First-principles data

WInO₄ (P2₁/c, No. 14), (001) face, slab thickness = 10.6 Å by HSE12s+SOC => calculated band gap Eg 1.94 eV
AgCuF₃ (Pnma, No. 62), (100) face, slab thickness = 11.1 Å by PBEsol => calculated band gap Eg 0.00 eV
SrAu₂ZnSn (I4̄m2, No. 119), (100) face, slab thickness = 4.4 Å by HSE06 => calculated band gap Eg 0.00 eV
Nb2Co7 (C2/m), (001) surface, 11.7 Å film by PBEsol => calculated band gap Eg 0.00 eV
Tl₂LaInO₄ (P2/m, No. 10) by HSE06 => calculated band gap Eg 1.61 eV
Ca2PtP, (010) film, about 9 Å thick (on the ordered crystal's own axes), with Ba for the outermost Ca by HSE06 => calculated band gap Eg 0.00 eV
La2PtN2 (Fmmm) by vdW-DF3-opt2 => calculated band gap Eg 0.00 eV
Zr₅TaRu₈Al₂ (P2/m, No. 10) by PBEsol => calculated band gap Eg 0.00 eV
AgCuAlInTe4 (I-4) by evGW0@r2SCAN => calculated band gap Eg 0.81 eV
BaInBi (P3m1, No. 156) by LAK => calculated band gap Eg 0.52 eV
TiNb₄C₄ (I4/m, No. 87), (001) face, slab thickness = 6.7 Å by HSE06 => calculated band gap Eg 0.00 eV
Bi₂OSF₂ (Pmc2₁, No. 26) by HSE06 => calculated band gap Eg 3.33 eV
MgHfZn (P4/nmm, No. 129), (100) face, slab thickness = 9.6 Å by rev-vdW-DF2 => calculated band gap Eg 0.00 eV
RhAg₈ (I4/mmm, No. 139) by HSE06 => calculated band gap Eg 0.00 eV
RuAg₂O₂F₄ (C2/m, No. 12) by HSE06 => calculated band gap Eg 1.92 eV
TaNbNi₂Al₄ (Cm, No. 8) by PBEsol => calculated band gap Eg 0.00 eV